With HSE06-D3//r2SCAN+rVV10, we obtain for adsorbed ClF3 on a hydroxylated monoclinic HfO2(-111) slab with 2.3 terminal OH, 2.3 bridging OH and 2.3 H2O per square nanometre (non-dissociative adsorption, θ = 0.76 nm⁻²) (remark: not checked against measurements; partly dissociated, with a bond stretched by over 18%) a binding energy to the surface (negative if bound) of -1.52 eV.
Calculations on O at an interstitial site in amorphous In-Zn oxide (In:Zn = 5:1 at. ratio) (charge -2, as an oxide ion, with O bonded to In at 2.07 Å, In at 2.18 Å, In at 2.21 Å) with r2SCAN meta-GGA (remark: a learned potential made the glass) yield a highest local vibrational mode frequency of the defect (harmonic, frozen host) of 521 1/cm and a q_Bader of that O of -1.29 e.
Calculations on a pair of neutral Ar and Cr atoms in vacuum (most stable electronic state found within the spin-unrestricted approach) with scalar-relativistic CCSD(T) (remark: unlike r2SCAN's) yield an excess of α over β electrons at an interatomic distance of 0.7 Å of 0.00 and an excess of α over β electrons at an interatomic distance of 1.8 Å of 4.
Calculations on single Cs atom on freestanding monolayer h-BN with a tetravacancy (one N and its three nearest neighbours missing) with HSE06+rVV10 on r2SCAN+rVV10 geometries (remark: not checked against measurements; leaving the opening costs more) yield a through-sheet diffusion barrier from where the atom lands of 1.03 eV.
With DFT (PBEsol), we obtain for Co on W's site at the 1/2⟨111⟩ edge dislocation in W (space group Im-3m) (Burgers vector 1/2⟨111⟩, line along ⟨112⟩, glide plane (110), one defect per 7.7 Å of line) (remark: the same calculation in r2SCAN missed its lab check) a segregation energy to the dislocation, sign chosen so that positive means attraction of 1.81 eV.
Calculations on interstitial O in α-quartz SiO2 (space group P3221) (in its lowest form at each charge) with r2SCAN meta-GGA (remark: not checked against measurements) yield a (0/1-) CTL above the VBM of 3.09 eV, a pressure coefficient of ε(0/-1) − EV of -42 meV/GPa and a pressure dependence of the (0/-1) level depth below EC, d(EC − ET)/dP of 135 meV/GPa.
With transition-state theory on r2SCAN+rVV10, we obtain for H2 adsorbed on amorphous Si3N4 with 4.3 NH2 and 4.3 NH per nm², carrying the product of N-H* + Ru(EtCp)2 → N-Ru(EtCp)* + EtCpH (1.16 nm² supercell, gas pressure 10 Pa) (remark: not checked against measurements; one patch of a glass that a learned potential made; the precursor's own reaction is doubtful; the slab has a lower form) a log10 of the fractional coverage of physisorbed or chemisorbed intact molecules in equilibrium with the gas at 250 °C, not counting reactions of -7.4.
Calculations on interstitial Al in 2H-WS2 (space group P63/mmc) with r2SCAN+rVV10 yield a nearest-neighbor Al-S distance (charge state +1) of 2.44 Å.
Calculations on titanium disilicide (space group Fddd) (C54 structure, axes b < a < c, in compression along [010], other stresses relaxed) with r2SCAN meta-GGA (remark: past the first instability in r2SCAN) yield a min. Si-Si distance at max. stress (neighbors defined at zero strain) of 2.48 Å, a max. Si-Si interatomic distance at max. stress (zero-strain neighbor list) of 2.89 Å, a minimum Ti–Si distance at maximum stress among atoms that are neighbors in the unstrained crystal of 2.49 Å and a maximum Ti–Si bond length at peak stress (bonds as defined in the unstrained crystal) of 2.87 Å.
With HSE06 (partly with r2SCAN force constants) + T-matrix and Boltzmann transport, we obtain for substitutional zinc on the carbon site (Zn_C) in 3C-carborundum (relaxed off-site Zn, interstitial–vacancy-like configuration, defect charge +4, excluding scattering by free electrons and holes) (remark: the same calculation in r2SCAN missed its lab check on dopants that give free carriers; the defect's scattering is probably a little low; may not be converged in the phonon mesh; from a small supercell, whose images affect the defect strongly) a κph (T = 300 K, n_def = 1 × 10¹⁷ cm⁻³) of 536 W/(m K), a phonon thermal conductivity at 300 K and a defect density of 1 × 10¹⁸ cm⁻³ of 503 W/(m K), a phonon contribution to the thermal conductivity at 300 K with 1 × 10¹⁹ defects per cm³ of 368 W/(m K) and a κ_latt(300 K) at a defect concentration of 1×10²⁰ cm⁻³ of 171 W/(m K).
Calculations on the reaction [CH3S]* + MoO2Cl2 → Cl* + [CH3S]MoO2Cl at a full inhibitor layer of methanethiol (bound by MeSH → CH3S* + ½ H2; 7.8 per nm²) on pristine Mo(110) (surface cell area 1.54 nm²) with rev-vdW-DF2//r2SCAN+rVV10 (remark: not checked against measurements; an unconfirmed saddle; the adsorbed precursor is ionized, so this holds only at about one per cell) yield an activation barrier relative to the adsorbed state of 1.84 eV.
Calculations on wurtzite-structure GaN with 41.7% of its cation sites occupied by Sc ((0001) film, in-plane biaxial strain -2%, a single quasi-random Ga28Sc20N48 configuration) with r2SCAN meta-GGA (remark: not checked against measurements) yield a c-axis longitudinal speed of sound under open-circuit conditions of 7.38 km/s.
With LDA + Kubo-Greenwood on PBEsol geometries, we obtain for site-exchange disorder in tungsten silicide (space group I4/mmm) (S_LRO = 0.76, versus 1 for the ordered crystal and 0 for random site occupancy, static ions, orientational average) (remark: not checked against measurements; the true value may be far higher, owing to localization; the host has few or slow carriers, so it may be off severalfold; spin-orbit coupling, which is left out, would probably raise it) a ρ_res of 297 uOhm cm.
With B3LYP-D4/C-PCM with no outer waters, we obtain for the [Ge(C2H3O2)(OH)3(H2O)] species in an aqueous medium (trigonal bipyramidal, singlet, ligand bound by 1 carboxyl O; ligand, in any protonation state: acetate) a bond length r(O-H) at the H bearing the most positive charge of 0.973 Å, a zero-point energy (ZPE) of 310.0 kJ/mol and a CN(Ge) of 5.
Calculations on a Hf atom (bonded to 6 O at 1.92 to 2.42 Å; 5.7 Å into the amorphous HfO2 from the interface) in a stack of HfO2 (amorphous) on MoS2 (monolayer) with HSE06 on HSE06+D3(BJ) geometries (remark: one small model of the interface) yield an IAO partial charge on Hf in the ground state of 1.51 e.
Calculations on a Zn atom (with a share of the trapped electrons; neighbours O at 1.94, 2.02 and 2.26 Å; nearest metal Ga at 2.62 Å; 1.51 Å from the defect) at an O vacancy (charge 0; the missing O was bonded to 1 In, 1 Ga and 1 Zn; nearest metals Ga at 1.4 Å, Zn at 1.5 Å, In at 2.8 Å, Ga at 3.3 Å and Zn at 3.5 Å) in amorphous multicomponent oxide with In, Ga and Zn cations in a mole ratio of 1:1:4 with HSE06 ΔSCF on r2SCAN geometries (remark: not checked against measurements; a learned potential made the glass) yield a XPS chemical shift ΔEb of the Zn 2p level relative to its mean in the defect-free film of -0.10 eV.
With a collision-limit estimate on r2SCAN-D4//PBE0-D3(BJ), we obtain for the gas-phase reaction [Al(iPr)3]2 → 2 Al(iPr)3 (remark: not checked against measurements; at the collision or kT/h limit) an upper-bound log10 k(p→∞) at 200 °C, with k in s⁻¹ of 13.0.
Calculations on a free-standing (011) film of 4 cation layers cut from polar orthorhombic (Pca21) Hf0.5Zr0.5O2 (polar axis c, Hf and Zr in alternate planes, with 3 H2O taken up on each face and 1 × (H⁺ taken off on the positive face and H⁺ added on the negative face) per 37 Å² cell) with PBEsol on r2SCAN+rVV10 geometries (remark: not checked against measurements; sensitive to the arrangement of H) yield a vacuum level step across the film (positive-polarization side minus negative-polarization side) of 0.76 eV.
With r2SCAN meta-GGA, we obtain for an O atom (bonded to 2 In and 1 Ga; 2.86 Å from the defect) at an O vacancy holding one H (charge -1; as H on metal; the missing O was bonded to 2 In and 1 Ga; nearest metals Ga at 1.9 Å, In at 2.0 Å, In at 3.1 Å, Zn at 3.1 Å and In at 3.8 Å) in amorphous InGaZnO4 of low density (4.75 g/cm³) (remark: such values missed their lab check; a learned potential made the glass; it may ionize in a larger cell; metals trap two of the electrons, and in HSE06 such forms are almost never as stable as charge +1) a ¹⁷O quadrupole coupling constant (C_Q) of 5.28 MHz and an EFG tensor asymmetry of 0.33.
With RPBE + transition-state theory with r2SCAN vibrations, we obtain for the Cu adatom on Al/Cu-terminated C2/m CuAl(100) (ideal cut, lowest-energy termination, cell with β = 125°) (remark: the same calculation in r2SCAN missed its lab check on pure metals' adatoms; a lower path may exist; a lower form of the defect may exist; this ideal face wouldn't be stable in equilibrium) a log10 D of the defect itself, not weighted by its concentration, in cm²/s at 300 °C across [0-10] of -8.7, a decimal logarithm of the thickness-weighted surface mass diffusivity δD in cm³/s at 100 °C, across [0-10], in the stoichiometric crystal of -30.3, a decimal logarithm of the thickness-weighted surface mass diffusivity δD in cm³/s at 300 °C, across [0-10], in the stoichiometric crystal of -22.4 and a decimal logarithm of the thickness-weighted surface mass diffusivity δD in cm³/s at 400 °C, across [0-10], in the stoichiometric crystal of -20.2.
With r2SCAN+rVV10, we obtain for a tetragonal BaTiO3(001) film (space group P4mm) between two short-circuited SrO-terminated SrVO3(001) electrodes (17 cation planes thick, ending in TiO2, cubic perovskite SrVO3 strained to fit the film, abrupt single-domain model, planes counted from the interface that the polarization points away from) (remark: not checked against measurements) an out-of-plane polar off-centering of cations relative to anions in cation plane 1 of 0.13 Å, an out-of-plane polar off-centering of cations relative to anions in cation plane 2 of 0.09 Å, an out-of-plane polar off-centering of cations relative to anions in cation plane 3 of 0.11 Å, an out-of-plane polar off-centering of cations relative to anions in cation plane 4 of 0.09 Å, an out-of-plane polar off-centering of cations relative to anions in cation plane 5 of 0.11 Å and an out-of-plane polar off-centering of cations relative to anions in cation plane 6 of 0.09 Å.
With r2SCAN-D4//ωB97X-D3(BJ), we obtain for the gas-phase dissociative ionization e⁻ + GeH3(vinyl) → GeH2(vinyl)⁺ + H + 2 e⁻ (remark: not checked against measurements) an Eth (thermochemical, 0 K) of 10.63 eV.
Calculations on the reaction ScCl* → Sc* + Cl* on Sc/Si-terminated ScSi(010) (axes c < a < b) with optB88-vdW//rev-vdW-DF2 (remark: the same calculation in rev-vdW-DF2 missed its lab check; the program warned about an electronic state) yield an activation energy from the adsorbed reactant of 0.74 eV.
With r2SCAN+rVV10, we obtain for a Cl atom (in CH3Cl2Si; bonded to Si) of reacted SiMeCl3 (split into CH3Cl2Si (on Al and O) and Cl (on Al)) on bare α-Al2O3(0001) (coverage 0.73 per nm²) (remark: other products may be lower) a bond length d(Cl-Si) of 2.04 Å and a height along the surface normal, measured from the adsorbate-free slab's topmost heavy atom of 2.7 Å.